DFT results

amorphous InGaZnO4, O atom (bonded to 1 In and 2 Zn; 3.98 Å from the defect) at interstitial H (charge +1; as a hydroxyl; nearest metals In at 2.6 Å, In at 2.6 Å, In at 2.8 Å, Ga at 3.3 Å and In at 3.3 Å); HSE06 on r2SCAN geometries (remark: such values missed their lab check; a learned potential made the glass); C_Q(¹⁷O) 5.22 MHz